Computed values

At the r2SCAN level, Al$_{2}$S$_{3}$ (aluminum sulfide) in Imm2, No. 44 shows a volume of 21.9 Å^3/atom.
At the r2SCAN level, CuZn$_{2}$GaSe$_{4}$ (copper zinc gallium selenide) in P$\bar{4}$2m, No. 111 shows a volume of 22.2 Å^3/atom.
At the r2SCAN level, TiNbB4 in Immm shows a volume of 8.9 Å^3/atom.
According to r2SCAN, VMo8Fe in R3m has a volume of 15.1 Å^3/atom.
According to r2SCAN, CsMn$_{4}$O$_{8}$ (cesium manganese oxide) in Cm, No. 8 has a volume of 11.3 Å^3/atom.
At the r²SCAN+U level, Bi4TaV3O16 in C2 shows a volume of 13.0 Å^3/atom.
According to r²SCAN+rVV10, BeNH in P4/nmm, No. 129 has a volume of 7.1 Å^3/atom.
At the r²SCAN+rVV10 level, ordered ZrSe$_{2.5}$S$_{0.5}$ in Pm, No. 6 shows a volume of 23.4 Å^3/atom.
According to r²SCAN+rVV10, intermetallic K$_{3}$SnBi$_{2}$ in Cmcm, No. 63 has a volume of 32.7 Å^3/atom.
According to r2SCAN, CaSc$_{4}$O$_{6}$ (calcium scandium oxide) in Cmcm, No. 63 has a volume of 11.6 Å^3/atom.
According to r²SCAN+U, CuHgO$_{2}$ (copper mercury oxide) in P2$_{1}$/c, No. 14 has a volume of 13.0 Å^3/atom.
At the r2SCAN level, ordered Ga$_{0.5}$Al$_{0.5}$F$_{2}$ in Cc, No. 9 shows a volume of 13.2 Å^3/atom.